First-principles data

Sc-Hf-Zn-In compound ScHfZnIn [P4mm] by MACE-MPA-0 (machine-learned potential) -> minimum optical phonon frequency ω_min at the Γ point (imaginary modes negative) 91.99 cm-1
Sr-Sn-Bi compound Sr₂Sn₂Bi [Cmmm] by PET-OMAD-S (machine-learned potential) -> minimum optical phonon frequency ω_min at the Γ point (imaginary modes negative) 15.32 cm-1
W-Ni-Al compound WNiAl [Cmmm] by PET-OMat-S (machine-learned potential) (remark: doubtful: it relaxed to a cell whose proportions differ from the given one's by over 8%) -> minimum optical phonon frequency ω_min at the Γ point (imaginary modes negative) 129.3 cm-1
titanium rhodium silicide (Ti₂RhSi₂) [C2/m] by PET-OMat-S (machine-learned potential) -> minimum optical phonon frequency ω_min at the Γ point (imaginary modes negative) 130.9 cm-1
Sc₄N₂Se₃ [C2/m] by PET-OMAD-S (machine-learned potential) -> minimum optical phonon frequency ω_min at the Γ point (imaginary modes negative) 87.49 cm-1
Ta₄CN [C2/m] by MACE-MPA-0 (machine-learned potential) -> minimum optical phonon frequency ω_min at the Γ point (imaginary modes negative) 96.22 cm-1
NiAgSe3 [C2/m] by PBEsol -> minimum optical phonon frequency ω_min at the Γ point (imaginary modes negative) 54.88 cm-1
TaW2Mo [F-43m] by PBEsol -> minimum optical phonon frequency ω_min at the Γ point (imaginary modes negative) 172.0 cm-1